Computed values

Crystal & Symmetry & Functional & Onset of direct absorption at 1 per μm [eV] & Computed onset above band gap [eV] & Onset of direct absorption at 10 per μm [eV] & Direct absorption at 589 nm [per μm] & Efficiency of an ideal solar cell 0.5 μm thick by direct absorption [%] \\
\hline
orthorhombic RbZrVF7 & Cmcm & r2SCAN+U shifted to the HSE06 gap & 3.69 & 0.28 & 3.77 & 0.00 & 0.6 \\